First-principles data

amorphous Ga2O3 containing one interstitial O2 molecule, mean over near-void sites by HISS (remark: a learned potential made the glass; not checked against measurements, and a related check on crystals missed) => (-2/0) thermodynamic transition level below the conduction band edge 1.46 eV, (-1/0) thermodynamic transition level below the conduction band edge 1.33 eV, (-2/-1) thermodynamic transition level below the conduction band edge 1.58 eV
a-InGaZnO (In:Ga:Zn = 3:2:1) with one O atom replaced by F, where the host O had one 1.97 Å bond to Ga and three bonds to In of 2.12, 2.19 and 2.22 Å by HSE (remark: a learned potential made the glass; not checked against measurements; one site in one model) => (-1/+1) thermodynamic transition level below the conduction band edge -1.40 eV
a-InGaZnO (In:Ga:Zn = 3:1:2) with one O atom replaced by N, O site with Ga–O = 1.80 Å and In–O = 2.07, 2.24 Å before defect formation by DD-PBE0 (remark: a learned potential made the glass; not checked against measurements, and a related check on crystals missed; a single hole may be bound too weakly; one site in one model) => (0/+1) thermodynamic transition level below the conduction band edge 0.47 eV, (-1/0) thermodynamic transition level below the conduction band edge 0.83 eV, (0/+1) thermodynamic transition level above the valence band edge 2.54 eV, (-1/0) thermodynamic transition level above the valence band edge 2.18 eV
N on O's site in amorphous In-Ga oxide (In:Ga = 1:2), at an O site originally bonded to Ga at 1.83 Å, In at 2.06 Å, In at 2.15 Å by HSE (remark: a learned potential made the glass; not checked against measurements, and a related check on crystals missed; the RPA puts such levels lower in energy; one site in one model) => (-1/+1) thermodynamic transition level below the conduction band edge 0.94 eV